DFT results

* amorphous phase of InGaZnO₄ (270 K/ps quench), Ga atom (neighbours O at 1.78, 1.84, 1.92 and 1.93 Å; nearest metal Ga at 2.73 Å; 2.01 Å from the defect) at an O vacancy (charge +2; the missing O was bonded to 1 Ga and 2 Zn; nearest metals Ga at 2.0 Å, Ga at 3.0 Å, Zn at 3.0 Å, Zn at 3.0 Å and Ga at 3.1 Å): LAK on r2SCAN geometries (remark: such values missed their lab check; a learned potential made the glass; includes a lasting rearrangement of the glass) C_Q(⁷¹Ga) 27.2 MHz, ηQ 0.68